Computed values

| compound | space group | method | remark | formation energy [eV/atom] |
|---|---|---|---|---|
| YNi4Ga | Cmmm | GAM | - | -0.40 |
| Ba2LaRuO6 | R-3 | GAM | not the ground state | -2.07 |
| W2TiCr3 | Amm2 | optB88-vdW | doubtful: it includes the strain energy of another functional's geometry | 0.01 |
| CaBiS2Br | C2/m | MACE-MPA-0 (machine-learned potential) | - | -1.29 |